Calculated properties

AgPSe in No. 62, +1.6% biaxial strain in the (001) plane
functional: r2SCAN
cell parameter a: 12.61 Å
lattice constant b: 3.710 Å
unit-cell edge length c: 5.908 Å
ρ: 5.234 g/cc
nearest-neighbor distance averaged over all atoms: 2.294 Å
smallest first-neighbour distance of phosphorus: 2.240 Å

Tl<sub>2</sub>Co<sub>2</sub>Ga<sub>2</sub>O<sub>9</sub> in No. 55
functional: PBE+U
cell parameter a: 7.471 Å
lattice constant b: 8.461 Å
unit-cell edge length c: 5.880 Å